Q: What does r²SCAN give for SnInRh2 in I4/mmm?
A: The elastic tensor component C11 is 209 GPa, the elastic tensor component C12 is 142 GPa, the elastic tensor component C13 is 145 GPa, the elastic tensor component C33 is 201 GPa, the elastic tensor component C44 is 50.3 GPa and the elastic tensor component C66 is 77.8 GPa.

Task: estimate the r²SCAN result for Zn3Ir in I4/mmm.
Answer: elastic tensor component C11 208 GPa, elastic tensor component C12 177 GPa, elastic tensor component C13 127 GPa, elastic tensor component C33 236 GPa, elastic tensor component C44 73.4 GPa and elastic tensor component C66 130 GPa

Task: estimate the r²SCAN result for Al4Zn3Ag in C2/m.
Answer: elastic tensor component C44 36.0 GPa, elastic tensor component C55 28.2 GPa, elastic tensor component C66 14.5 GPa, elastic tensor component C15 -0.4 GPa, elastic tensor component C25 3.7 GPa and elastic tensor component C35 -8.0 GPa

Task: estimate the r²SCAN result for Fe2Pr2Si2C in C2/m.
Answer: elastic tensor component C11 199 GPa, elastic tensor component C12 30.8 GPa, elastic tensor component C13 29.5 GPa, elastic tensor component C22 212 GPa, elastic tensor component C23 69.0 GPa and elastic tensor component C33 154 GPa